Task: estimate the r2SCAN meta-GGA result for the Y-Si pair (Y(Hf)–Si(Hf)) in m-hafnium dioxide (most stable configuration of each charge state) (remark: not checked against measurements).
Answer: relaxation volume ΔV_rel of the -1 charge state, Fermi energy at the valence band edge 11.3 Å³, ΔV_rel (q = -1, EF = EC) 10.4 Å³, change in formation energy per unit tensile biaxial strain in the (001) plane for charge state -1 with the Fermi level at the valence band maximum -19 meV/% and strain derivative of the defect formation energy under uniaxial tension along [100], charge state -1, Fermi level at the VBM -61 meV/%

Task: estimate the HSE06 hybrid DFT result for the Sn-As pair (Sn(Si)–As(Si)) in low quartz (silicon dioxide) (most stable configuration of each charge state) (remark: not checked against measurements).
Answer: relaxation volume ΔV_rel of the +1 charge state, Fermi energy at the valence band edge 3.9 Å³, ΔV_rel (q = +1, EF = EC) 20.7 Å³, change in formation energy per unit tensile biaxial strain in the (001) plane for charge state +1 with the Fermi level at the valence band maximum -10 meV/%, minimum ∂E_form/∂ε over orientations, uniaxial tension along [100] with lateral relaxation, charge state +1, Fermi level at Ev -31 meV/% and max. dE_f/dε over orientations (uniaxial stress ∥ [100], tensile ε > 0, q = +1, EF = E_VBM) 36 meV/%